DFT results

Q: What does r2SCAN+U give for tetragonal F24 Li1 Mn3 Tl9 in P4/mmm (remark: the magnetic order is undecided)?
A: The largest site-resolved magnetic moment is 2.49 μB, the μ_0M_s is 0.06 T and the energetic preference for ferromagnetism over the lowest-lying alternative ordering is 0.0 meV per magnetic atom.

Task: estimate the r2SCAN result for MnFeGa6N8 in P3m1.
Answer: D_calc 5.77 g/cm3, decomposition energy ΔEd (compound minus competing phases) 112 meV atom⁻¹, cohesive energy of the solid 4.42 eV atom⁻¹ and electronic density of states at the Fermi level N(EF) 0.13 per eV per atom